First-principles data

When one Cu atom on the otherwise adsorbate-free, distorted (100) surface of cubic TaN is calculated with transition-state theory on r²SCAN+rVV10 with rev-vdW-DF2's prefactor (remark: this method missed its lab check on barriers; the slab's magnetism may be an artefact; a soft, vacancy-free slab, unlike the real crystal; only a scale, as the barrier is under 3 kT), the adatom hop rate per path along the easy diffusion direction at 25 °C is 2.2e+11 s⁻¹, the adatom hop rate per path along the easy diffusion direction at 100 °C is 3.2e+11 s⁻¹, the adatom hop rate per path along the easy diffusion direction at 250 °C is 4.9e+11 s⁻¹ and the adatom hop rate per path along the easy diffusion direction at 400 °C is 6.2e+11 s⁻¹.

We ran B2GP-PLYP-D3(BJ)//ωB97X-D3(BJ) on the removal of one chlorine atom from an isolated NiOCl molecule to leave NiO (remark: not checked against measurements; spin-contaminated) and found that its D_0 is 3.77 eV.

We ran HSE06 on r²SCAN+rVV10 geometries on t-Hf0.5Zr0.5O2:Ba (P42/nmc) with 3.12% Ba on the cation sublattice and 1.56% charge-compensating V_O on the O sublattice (fully relaxed Zr16Hf15BaO63 supercell, one special quasi-random structure) (remark: not checked against measurements; the tetragonal cell is distorted, and is tetragonal only on average) and found that its offset of the highest occupied level from that of the polar Pca2_1 phase, aligned at the anions is -0.07 eV and its anion-aligned conduction band edge, with the polar Pca21 phase's conduction band edge as zero is 0.13 eV.

We ran PBEsol + transition-state theory with r²SCAN vibrations on an extra Si atom adsorbed on the terminating Si layer of MnP-type PdSi(011) (unreconstructed, termination with the lowest surface energy) (remark: the same calculation in r2SCAN missed its lab check on pure metals' adatoms; this ideal face wouldn't be stable in equilibrium) and found that its log10 of the defect diffusion coefficient in cm²/s at 300 °C perpendicular to [100] is -6.3, its decimal logarithm of the thickness-weighted surface mass diffusivity δD in cm³/s at 100 °C, across [100], in the stoichiometric crystal is -20.0, its decimal logarithm of the thickness-weighted surface mass diffusivity δD in cm³/s at 300 °C, across [100], in the stoichiometric crystal is -16.3 and its decimal logarithm of the thickness-weighted surface mass diffusivity δD in cm³/s at 400 °C, across [100], in the stoichiometric crystal is -15.3.

We ran DFT-LDA on (Al, Sb) co-doped anatase TiO2 (1 Al_Ti + 1 Sb_Ti in 16 f.u.) (lowest arrangement found, stress-free, space group Pmm2, the ideal anatase cell's axes a ≤ b, single domain at 0 K and fixed strain) (remark: the same calculation in r2SCAN+rVV10 missed its lab check) and found that its effective dielectric constant along the b axis over a ±1 MV/cm field range is 43.3, its electric-field-induced polarisation in the b direction under 1 MV/cm is 3.75 μC cm⁻² and its energy-storage density W at E = 1 MV/cm (E ∥ b) is 1.87 J/cm³.

When an N atom (bonded to H, N and C, and to Mo of the surface) of intact adsorbed 1,2,4-triazole on uncovered (110) face of molybdenum (adsorbate coverage of 0.89 per nm²) is calculated with r²SCAN ΔSCF on r²SCAN+rVV10 geometries (remark: its lab check passed, but had no case like this), the N 1s binding energy (referenced to the Fermi level, calibrated to one measured line) is 400.46 eV.

We ran r²SCAN-D4//ωB97X-D3(BJ) on the gas-phase ion-pair formation e⁻ + AlMe2(GeH3) → AlMe2⁺ + GeH3⁻ + e⁻ (remark: not checked against measurements) and found that its thermodynamic energy threshold E_thr at 0 K is 7.51 eV.

When an O atom (in C6H5CoO; bonded to C, and to Ir of the surface) of reacted CoCp(CO)2 (split into C6H5CoO (on Ir) and CO (on Ir)) on Ir(111) with one fcc-bound O atom per four top-layer Ir atoms (2×2 periodicity) (adsorbate coverage of 0.98 per nm²) is calculated with r²SCAN on r²SCAN+rVV10 geometries (remark: other products may be lower), the Bader charge on O in the ground state is -1.10 e, the final-state partial charge on O from Bader analysis, including the charge of the core hole is -0.74 e and the core-hole-induced increase in the adsorbate's Bader electron count (overestimates CT) is 0.85.

When B1-phase AlN with Zn occupying 6.25% and W occupying 2.08% of cation sites (fully relaxed Al44Zn3WN48 supercell, one special quasi-random structure) is calculated with r²SCAN+rVV10, the effective coordination number of N is 5.9 and the average length of bonds to N is 2.028 Å.

We ran PBEsol (partly with r²SCAN force constants) + T-matrix and Boltzmann transport on Mo on Zn's site in wurtzite ZnO (P63mc) (charge +4, no free-carrier scattering, 1e20 defects/cm³) (remark: the same calculation in r2SCAN missed its lab check on dopants that give free carriers; the defect's scattering is probably a little low; the change in the bonds probably reaches beyond the atoms calculated; rough, as a distortion around the defect is nearly unstable) and found that its average rate of phonon scattering by defects at 1.5 THz from bond-stiffness changes alone is 99 ns⁻¹, its average rate of phonon scattering by defects at 2 THz from bond-stiffness changes alone is 210 ns⁻¹, its average rate of phonon scattering by defects at 3 THz from bond-stiffness changes alone is 140 ns⁻¹ and its average rate of phonon scattering by defects at 4 THz from bond-stiffness changes alone is 130 ns⁻¹.

We ran scalar-relativistic r²SCAN on the V + Pt system (two neutral atoms in free space) (lowest potential curve found, separated-atom asymptote set to zero) (remark: not checked against measurements) and found that its interaction energy at a separation of 0.3 Å is 9979.2 eV, its interaction energy at a separation of 0.35 Å is 6659.3 eV, its interaction energy at a separation of 0.4 Å is 4542.9 eV, its interaction energy at a separation of 0.45 Å is 3184.6 eV, its interaction energy at a separation of 0.5 Å is 2297.1 eV and its interaction energy at a separation of 0.6 Å is 1263.5 eV.

When a freestanding HfO2 membrane with (100) faces and 4 cation layers, derived from the polar oIII polymorph (Pca2_1) (polar axis: c, adsorbed H2O: 2 per face, cell area: 25 Å²) is calculated with r²SCAN+rVV10 (remark: not checked against measurements), the average net cation charge from Bader analysis in cation layer 1 from the surface, mean of both surfaces is 2.68 e and the average net cation charge from Bader analysis in cation layer 2 from the surface, mean of both surfaces is 2.66 e.

When an O atom (bonded to 3 In; to 3 In and 1 Ga without the defect; 2.72 Å from the defect) at an O vacancy holding one H (charge -1; as H on metal; the missing O was bonded to 2 In and 2 Ga; nearest metals Ga at 1.8 Å, Ga at 2.2 Å, In at 2.3 Å, In at 2.3 Å and Ga at 3.4 Å) in amorphous multicomponent oxide with In, Ga and Zn cations in a mole ratio of 4:1:1 is calculated with LAK on r²SCAN geometries (remark: such values missed their lab check; a learned potential made the glass; the structure isn't a minimum in HSE06; it may ionize in a larger cell; metals trap two of the electrons, and in HSE06 such forms are almost never as stable as charge +1; the sign means little, as η is near 1), the C_Q(¹⁷O) is 2.81 MHz.

We ran DFT-LDA on vacancy-compensated Ga-doped Pca2₁ Hf0.5Zr0.5O2, Ga on 6.25% of cation sites and vacancies on 1.56% of O sites ((001)-oriented film at -2% biaxial strain, single Hf15Zr15Ga2O63 special quasirandom structure, lowest unconstrained polarization-switching path found for 32 formula units) (remark: not checked against measurements; the path passes a structure below both polar states) and found that its ferroelectric switching barrier is 31.8 meV per formula unit.

When a Mo-vacancy complex in Al (at the global minimum of its migration energy profile) is calculated with DFT (PBEsol) (remark: this method missed its lab check), the relaxation volume is -10.9 Å^3.

When a top Cu atom (originally bonded to 4 Cl) carrying 1 acac (the surface has 1 Cl fewer) on (001) facet of CuCl2 (1.67 nm² slab cell) is calculated with r²SCAN+rVV10 (remark: a lower magnetic state may exist), the q_Bader(Cu) is 1.12 e, the Σq_Bader over the ligands is -0.49 e, the outward atomic displacement of Cu is 1.74 Å, the shortest Cu-surface bond distance, d_min is 2.26 Å and the number of remaining Cu–surface bonds is 2.